Calculated properties

* gas-phase formation of Sn(HCOO)Cl and HCl from SnCl2 and HCOOH by protonolysis: r2SCAN-D4//ωB97X-D3(BJ) ΔH_rxn at 298 K -3.2 kJ/mol
* the gas-phase abstraction MoF6 + SiH3 → MoF5 + SiH3F: PW6B95-D3(BJ)//ωB97X-D3(BJ) (remark: the same calculation in ωB97M-V missed its lab check on transition metals' reaction enthalpies) ΔH_rxn at 298 K -269.7 kJ/mol
* dissociation step Mo(HBr)(NH)(ad) → Mo(NH)(ad) + HBr(ad) on β-Mo2N(001) with mixed Mo/N termination: rev-vdW-DF2 (remark: this method missed its lab check) barrier height from the adsorbed reactant to the transition state 0.29 eV
* La–Ti co-doped polar o-phase Hf0.5Zr0.5O2 (Pca2_1) with La on 6.25% and Ti on 3.12% of cation sites, compensated by vacancies on 1.56% of O sites, stress-free, one quasi-random Zr15Hf14La2TiO63 cell, single domain, axis 1 the long one and 3 along the polarization as counted from fluorite: r2SCAN+rVV10 (remark: not checked against measurements) elastic stiffness coefficient c44 (Voigt notation) 84 GPa, elastic stiffness coefficient c55 (Voigt notation) 75 GPa, elastic stiffness coefficient c66 (Voigt notation) 110 GPa
* gaseous FeOBr, name: bromooxoiron: CCSD(T)//ωB97X-D3(BJ) (remark: not checked against measurements) vertical ionisation energy (VIE) 10.67 eV, E(neutral) − E(anion) with both at the neutral equilibrium geometry 2.43 eV, electron affinity E(optimized neutral) − E(optimized anion) 2.49 eV, VDE of the anion 2.60 eV
* PhEt adsorbed on Ru(0001), PhEt: ethylbenzene: rev-vdW-DF2 (remark: this method missed its lab check) adsorption energy (negative values indicate binding) -2.62 eV, ΔE_form (ref. CH4(g) and H2(g)) 4.88 eV
* the gas-phase reaction Zr(OtBu)4 + HF → ZrF(OtBu)3 + tBuOH: transition-state theory on r2SCAN-D4//PBE0-D3(BJ) (remark: not checked against measurements; the saddle lies below the separated products; the reactants first form a complex; the barrier from the reactants' complex may be much higher) base-10 logarithm of the per-molecule reaction rate in s⁻¹ at 200 °C and p(co-reactant) = 100 Pa 6.8, base-10 logarithm of the per-molecule reaction rate in s⁻¹ at 300 °C and p(co-reactant) = 100 Pa 5.7, base-10 logarithm of the per-molecule reaction rate in s⁻¹ at 400 °C and p(co-reactant) = 100 Pa 4.9
* methyl-functionalized amorphous SiO2 (model of SiOCH) with 2.8 Si-CH3/nm² and 1.4 OH/nm², reaction O-H* + acetone → O-(acetone·H)*, 1.45 nm² cell, gas at 10 Pa: transition-state theory on r2SCAN+rVV10 (remark: this method missed its lab check on sticking probabilities; one patch of a glass that a learned potential made; the slab may have a lower form) kB T² d ln k/dT for the reaction from the adsorbed state at 250 °C 1.78 eV, log10 of the prefactor of the reaction from the adsorbed state in s⁻¹ at 250 °C 12.0, log10(k/s⁻¹) from the adsorbed state at 250 °C -5.1, log kb (base 10, backward reaction, s⁻¹) at 250 °C 0.6, log10(forward TOF / s⁻¹) at 250 °C, without the back reaction -10.4